First-principles data

Within transition-state theory on PBE0-D3(BJ), the gas-phase reaction SiH3(NEtMe) → SiH2 + HNEtMe (remark: not checked against measurements; the saddle lies below the separated products) is found to have a log10 of the high-pressure rate constant in s⁻¹ (200 °C) of -15.8, a log10 of the high-pressure rate constant in s⁻¹ (300 °C) of -10.7 and a log10 of the high-pressure rate constant in s⁻¹ (400 °C) of -7.2.

Within transition-state theory on PBE0-D3(BJ), the gas-phase reaction Ti(vinyl)(NMe2)3 → TiH(NMe2)3 + C2H2 (remark: not checked against measurements) is found to have a log10 of the high-pressure rate constant in s⁻¹ (200 °C) of -10.5, a log10 of the high-pressure rate constant in s⁻¹ (300 °C) of -6.4 and a log10 of the high-pressure rate constant in s⁻¹ (400 °C) of -3.4.

the gas-phase reaction GaCl2(OMe) → GaHCl2 + HCHO was studied in transition-state theory on ωB97M-V//PBE0-D3(BJ) (remark: not checked against measurements), where its log10 of the high-pressure rate constant in s⁻¹ (200 °C) equals -5.3, its log10 of the high-pressure rate constant in s⁻¹ (300 °C) equals -2.1 and its log10 of the high-pressure rate constant in s⁻¹ (400 °C) equals 0.2.

Within transition-state theory on ωB97M(2)//PBE0-D3(BJ), the gas-phase reaction Hf(OMe)3(OEt) → Hf(OH)(OMe)3 + C2H4 (remark: not checked against measurements) is found to have a log10 of the high-pressure rate constant in s⁻¹ (200 °C) of -16.9, a log10 of the high-pressure rate constant in s⁻¹ (300 °C) of -11.5 and a log10 of the high-pressure rate constant in s⁻¹ (400 °C) of -7.7.

the gas-phase reaction Ga(NEtMe) → GaH + MeN=CHMe was studied in transition-state theory on ωB97M(2)//PBE0-D3(BJ) (remark: not checked against measurements; the saddle lies below the separated products), where its log10 of the high-pressure rate constant in s⁻¹ (200 °C) equals -2.0, its log10 of the high-pressure rate constant in s⁻¹ (300 °C) equals 0.8 and its log10 of the high-pressure rate constant in s⁻¹ (400 °C) equals 2.7.

Within transition-state theory on ωB97M-V//PBE0-D3(BJ), the gas-phase reaction Si(NHMe)4 → SiH(NHMe)3 + HN=CH2 (remark: not checked against measurements) is found to have a log10 of the high-pressure rate constant in s⁻¹ (200 °C) of -23.9, a log10 of the high-pressure rate constant in s⁻¹ (300 °C) of -17.4 and a log10 of the high-pressure rate constant in s⁻¹ (400 °C) of -12.9.

Within transition-state theory on r2SCAN-D4//PBE0-D3(BJ), the gas-phase reaction Ti(NEtMe)(OMe)3 → TiH(OMe)3 + MeN=CHMe (remark: not checked against measurements; the saddle lies below the separated products) is found to have a log10 of the high-pressure rate constant in s⁻¹ (200 °C) of -7.1, a log10 of the high-pressure rate constant in s⁻¹ (300 °C) of -3.6 and a log10 of the high-pressure rate constant in s⁻¹ (400 °C) of -1.1.

the gas-phase reaction Hf(OMe)4 → HfH(OMe)3 + HCHO was studied in transition-state theory on CCSD(T)//PBE0-D3(BJ) (remark: not checked against measurements; the saddle lies below the separated products), where its log10 of the high-pressure rate constant in s⁻¹ (200 °C) equals -12.2, its log10 of the high-pressure rate constant in s⁻¹ (300 °C) equals -7.5 and its log10 of the high-pressure rate constant in s⁻¹ (400 °C) equals -4.2.

the gas-phase reaction SiEt4 → SiHEt3 + C2H4 was studied in transition-state theory on ωB97M-V//PBE0-D3(BJ) (remark: not checked against measurements), where its log10 of the high-pressure rate constant in s⁻¹ (200 °C) equals -26.5, its log10 of the high-pressure rate constant in s⁻¹ (300 °C) equals -19.4 and its log10 of the high-pressure rate constant in s⁻¹ (400 °C) equals -14.4.

Within transition-state theory on CCSD(T)//PBE0-D3(BJ), the gas-phase reaction AlMe2(OiPr) → AlHMe2 + Me2CO (remark: not checked against measurements; the saddle lies below the separated products) is found to have a log10 of the high-pressure rate constant in s⁻¹ (200 °C) of -3.1, a log10 of the high-pressure rate constant in s⁻¹ (300 °C) of -0.2 and a log10 of the high-pressure rate constant in s⁻¹ (400 °C) of 1.9.

Within transition-state theory on ωB97M(2)//PBE0-D3(BJ), the gas-phase reaction GeH3(NHMe) → GeH4 + HN=CH2 (remark: not checked against measurements) is found to have a log10 of the high-pressure rate constant in s⁻¹ (200 °C) of -26.2, a log10 of the high-pressure rate constant in s⁻¹ (300 °C) of -19.4 and a log10 of the high-pressure rate constant in s⁻¹ (400 °C) of -14.5.

Within transition-state theory on ωB97M(2)//PBE0-D3(BJ), the gas-phase reaction ZnH(OEt) → Zn + EtOH (remark: not checked against measurements) is found to have a log10 of the high-pressure rate constant in s⁻¹ (200 °C) of -16.3, a log10 of the high-pressure rate constant in s⁻¹ (300 °C) of -11.0 and a log10 of the high-pressure rate constant in s⁻¹ (400 °C) of -7.3.

Within transition-state theory on PBE0-D3(BJ), the gas-phase reaction SiH2(NEt2)2 → SiH2(NHEt)(NEt2) + C2H4 (remark: not checked against measurements) is found to have a log10 of the high-pressure rate constant in s⁻¹ (200 °C) of -18.6, a log10 of the high-pressure rate constant in s⁻¹ (300 °C) of -13.0 and a log10 of the high-pressure rate constant in s⁻¹ (400 °C) of -9.1.

the gas-phase reaction TiCl3(NMe2) → TiHCl3 + MeN=CH2 was studied in transition-state theory on ωB97M-V//PBE0-D3(BJ) (remark: not checked against measurements; the saddle lies below the separated products), where its log10 of the high-pressure rate constant in s⁻¹ (200 °C) equals -10.3, its log10 of the high-pressure rate constant in s⁻¹ (300 °C) equals -6.2 and its log10 of the high-pressure rate constant in s⁻¹ (400 °C) equals -3.3.

the gas-phase reaction Ti(OMe)3(OEt) → TiH(OMe)3 + MeCHO was studied in transition-state theory on r2SCAN-D4//PBE0-D3(BJ) (remark: not checked against measurements; the saddle lies below the separated products), where its log10 of the high-pressure rate constant in s⁻¹ (200 °C) equals -10.0, its log10 of the high-pressure rate constant in s⁻¹ (300 °C) equals -5.9 and its log10 of the high-pressure rate constant in s⁻¹ (400 °C) equals -2.9.

the gas-phase reaction S(OEt)2 → S(OH)(OEt) + C2H4 was studied in transition-state theory on ωB97M(2)//ωB97M-V (remark: not checked against measurements), where its log10 of the high-pressure rate constant in s⁻¹ (200 °C) equals -13.6, its log10 of the high-pressure rate constant in s⁻¹ (300 °C) equals -8.8 and its log10 of the high-pressure rate constant in s⁻¹ (400 °C) equals -5.4.

the gas-phase reaction S(NEt2)2 → S(NHEt)(NEt2) + C2H4 was studied in transition-state theory on PBE0-D3(BJ) (remark: not checked against measurements), where its log10 of the high-pressure rate constant in s⁻¹ (200 °C) equals -17.3, its log10 of the high-pressure rate constant in s⁻¹ (300 °C) equals -11.9 and its log10 of the high-pressure rate constant in s⁻¹ (400 °C) equals -8.1.

the gas-phase reaction Hf(iBu)(NMe2)3 → HfH(NMe2)3 + Me2C=CH2 was studied in transition-state theory on ωB97M(2)//PBE0-D3(BJ) (remark: not checked against measurements), where its log10 of the high-pressure rate constant in s⁻¹ (200 °C) equals -1.3, its log10 of the high-pressure rate constant in s⁻¹ (300 °C) equals 1.2 and its log10 of the high-pressure rate constant in s⁻¹ (400 °C) equals 3.0.

Within transition-state theory on r2SCAN-D4//PBE0-D3(BJ), the gas-phase reaction SiH3Br → SiH2 + HBr (remark: not checked against measurements; the saddle lies below the separated products) is found to have a log10 of the high-pressure rate constant in s⁻¹ (200 °C) of -19.0, a log10 of the high-pressure rate constant in s⁻¹ (300 °C) of -12.7 and a log10 of the high-pressure rate constant in s⁻¹ (400 °C) of -8.6.

Within transition-state theory on ωB97M-V//PBE0-D3(BJ), the gas-phase reaction LiEt → LiH + C2H4 (remark: not checked against measurements; the saddle lies below the separated products) is found to have a log10 of the high-pressure rate constant in s⁻¹ (200 °C) of 4.1, a log10 of the high-pressure rate constant in s⁻¹ (300 °C) of 5.6 and a log10 of the high-pressure rate constant in s⁻¹ (400 °C) of 6.7.

Within transition-state theory on r2SCAN-D4//PBE0-D3(BJ), the gas-phase reaction TeH(OtBu) → TeH(OH) + Me2C=CH2 (remark: not checked against measurements) is found to have a log10 of the high-pressure rate constant in s⁻¹ (200 °C) of -7.1, a log10 of the high-pressure rate constant in s⁻¹ (300 °C) of -3.4 and a log10 of the high-pressure rate constant in s⁻¹ (400 °C) of -0.8.

Within transition-state theory on CCSD(T)//PBE0-D3(BJ), the gas-phase reaction As(NEt2)3 → AsH(NEt2)2 + EtN=CHMe (remark: not checked against measurements) is found to have a log10 of the high-pressure rate constant in s⁻¹ (200 °C) of -20.9, a log10 of the high-pressure rate constant in s⁻¹ (300 °C) of -14.9 and a log10 of the high-pressure rate constant in s⁻¹ (400 °C) of -10.6.

the gas-phase reaction Mo(NEtMe)4 → MoH(NEtMe)3 + MeN=CHMe was studied in transition-state theory on r2SCAN-D4//PBE0-D3(BJ) (remark: not checked against measurements; the saddle lies below the separated products; a ground state's spin is unsure; the products need a change of spin), where its log10 of the high-pressure rate constant in s⁻¹ (200 °C) equals 3.8, its log10 of the high-pressure rate constant in s⁻¹ (300 °C) equals 5.5 and its log10 of the high-pressure rate constant in s⁻¹ (400 °C) equals 6.6.

the gas-phase reaction ZnCl(OMe) → ZnHCl + HCHO was studied in transition-state theory on CCSD(T)//PBE0-D3(BJ) (remark: not checked against measurements), where its log10 of the high-pressure rate constant in s⁻¹ (200 °C) equals -4.4, its log10 of the high-pressure rate constant in s⁻¹ (300 °C) equals -1.3 and its log10 of the high-pressure rate constant in s⁻¹ (400 °C) equals 0.9.